Calculated properties

Calculations on Sn2Ge2Se3Te [Pm] with LDA yield a mh* (harmonic average over directions) of 0.375 mₑ. With PBE, we obtain for AlB2P2Sb [P3m1] a mh* (harmonic average over directions) of 0.283 mₑ, a Hill shear modulus of 73.70 GPa, a Young's modulus E in the Hill approximation of 177.9 GPa, an elastic stiffness coefficient c11 of 199.2 GPa and an elastic stiffness coefficient c12 of 48.63 GPa. Calculations on CdHgS2 [P-4m2] with PBEsol+D3(BJ) (remark: doubtful: the gap is so narrow that the bands may be inverted) yield a mh* (harmonic average over directions) of 0.107 mₑ. With PBE, we obtain for PbSnSTe [R3m] (remark: doubtful: the gap is so narrow that the bands may be inverted) a mh* (harmonic average over directions) of 0.106 mₑ.